Computed values

vacant O site near the amorphous HfO$_{2}$/monolayer WSe$_{2}$ interface, within a-HfO$_{2}$, 6.3 Å beyond interface 2, first shell of 3 Hf by HISS (remark: one site in one model; shallow levels aren't counted; the defect moves or rebonds away from this site; a lower structure may be missing) -> stable charge across the gap of monolayer WSe2 2 e
Al2=O• dangling bond near the a-Al$_{2}$O$_{3}$/1L WSe$_{2}$ interface, 1.5 Å deep in a-Al$_{2}$O$_{3}$, measured from interface 1 by r2SCAN+rVV10 (remark: one site in one model; shallow levels aren't counted; a metastable neutral radical may be missing) -> stable charge across the gap of monolayer WSe2 -1 e